DFT results

InGaNAs (space group R3m) (+1.2% biaxial strain in the (0001) plane) was studied in r²SCAN, where its DOS within ~0.2 eV of E<sub>F</sub> equals 0.197 states/eV per atom, its energy difference ΔE with respect to the unstrained lattice equals 2.150 meV atom⁻¹ and its mean in-plane stress (negative in compression) equals 1.532 GPa.
Within PBE, ScSb3Se3Te3 (space group Cm) (at 2 GPa) is found to have a cell volume per atom of 28.9 Å^3/atom.
HgIn (space group R-3m) (biaxially strained by +2.4% in the (0001) plane, cell otherwise fixed) was studied in PET-OMAD-S (machine-learned potential), where its energy difference ΔE with respect to the unstrained lattice equals 6.414 meV atom⁻¹ and its mean in-plane stress (negative in compression) equals 1.627 GPa.
InAl3O6 (space group R3) was studied in MACE-MPA-0+D3(BJ) (machine-learned potential) (remark: without LO-TO splitting), where its highest optical phonon frequency at Γ equals 713 1/cm.
Cd<sub>2</sub>HgSSe<sub>2</sub> (space group I-4m2) was studied in Stillinger-Weber (force field), where its c<sub>44</sub> equals 33.23 GPa, its ν<sub>VRH</sub> equals 0.276, its aggregate compressional wave velocity V<sub>P</sub> equals 3.855 km s⁻¹, its shear sound speed (polycrystalline) equals 2.145 km s⁻¹ and its Debye temperature from elastic wave velocities equals 237.5 K.
Pb2BiTaO6 (space group P4/mmm) (at 6 GPa) was studied in revTPSS, where its calculated bandgap energy equals 0.00 eV.
Within HSE06, a nanosheet of PbSnO<sub>2</sub> (uniaxial strain of -0.75% parallel to the shortest primitive vector) is found to have a calculated min. direct gap of 3.424 eV.
Sn<sub>2</sub>Pb<sub>2</sub>SeTe<sub>3</sub> (space group Pm) was studied in HSE06@PBE, where its calculated min. direct gap equals 0.756 eV.